DFT results

Compound; Space group; Case; experiment; Theory; Remark; Result
tetragonal Ag2MgGePo4; I-4; -; -; DFT-r2SCAN; -; heat of formation -0.1 eV atom⁻¹
Fe3Ge2Te6; P-31c; -; -; DFT-r2SCAN; -; "calculated density 6.04 g cm⁻³; E_coh 3.21 eV atom⁻¹; N(E_F) 0.054 per eV per atom"
monoclinic Mn2CN2S2; C2/m; -; -; r²SCAN+rVV10; -; "energy lowering from the trial's own spin structure to the most stable one found, whether collinear or non-collinear 0.0 meV per magnetic atom; noncollinear stabilization energy with the crystal structure held fixed 0.0 meV per magnetic atom; energy gain of noncollinear order over the lowest collinear state 0.0 meV per magnetic atom; noncoplanar energy gain ΔE vs. the lowest collinear or coplanar spin arrangement 0.0 meV per magnetic atom; stabilization energy of the lowest collinear or noncollinear state relative to the ferromagnet 85 meV per magnetic atom; net magnetization μ₀M with unconstrained spin directions 0.00 T"
tetragonal Ti11BiN11; P4/nmm; (001) face; -; DFT-r2SCAN; -; work function 4.5 eV
SrCrCoPdP3; Cmc21; -; -; DFT-r2SCAN; -; net magnetic moment μ 0.4 Bohr magnetons per atom
monoclinic VBa2O4; P21/c; -; -; r²SCAN+U; the magnetic order is undecided; net magnetic moment μ 0.0 Bohr magnetons per atom
monoclinic SiS3; P21/c; -; -; r²SCAN+rVV10; -; atomic volume 25 Å^3/atom
spinel CdGa2O4; Fd-3m; -; formation enthalpy -324.1 kcal/mol (298 K); r²SCANh; -; heat of formation -1.9 eV atom⁻¹
hexagonal GaMn2C; P63/mmc; (10-12) face; -; DFT-r2SCAN; -; work function 4.3 eV
hexagonal Co13Th3B2; P6/mmm; -; -; DFT-r2SCAN; the magnetic order is undecided; "highest magnetic moment on any atom 1.81 Bohr magnetons; μ_0M_s 0.69 T; spin polarization ratio at the Fermi energy (absolute value) 68 %; E(lowest non-FM order) − E(FM) 3.8 meV per magnetic atom"
cubic Cu4PtY; F-43m; -; -; DFT-r2SCAN; -; heat of formation -0.4 eV atom⁻¹
Ni3Cu; Pm-3m; -; -; DFT-r2SCAN; -; "elastic shear modulus 88 GPa; Young's modulus of elasticity 231 GPa"
CuHfSnO5; Cc; -; -; r²SCAN+rVV10; -; net magnetic moment μ 0.1 Bohr magnetons per atom
monoclinic V2SiSe5; C2/m; -; -; r²SCAN+rVV10; -; heat of formation -0.8 eV atom⁻¹
trigonal Pd15Ni2Sr7; P-3m1; (0001) face; -; DFT-r2SCAN; -; work function 2.5 eV
Ni2P2O7; Cc; -; -; r²SCAN+U; -; "elastic shear modulus 53 GPa; Young's modulus of elasticity 140 GPa"